Q: What does r²SCAN give for a neutral nitrogen self-interstitial (N_i) in Hf4BN3 (No. 221) (32-atom supercell)?
A: The density of states within about 0.4 eV of the Fermi level is 0.233 states/eV per atom.